Computed values

Compound & System & Theory & Nearest-neighbour O_ads–Ir_surf distance [Å] & d(O–C) in the adsorbate [Å] & d(C–H) in the adsorbate [Å] \\
\hline
HCOO(ads) on CO-precovered Ir(211) with a CO areal density of 9.1 × 10^14 cm⁻² & simulation cell of 1.09 nm² in the surface plane & rev-vdW-DF2 & 2.11 & 1.27 & 1.11 \\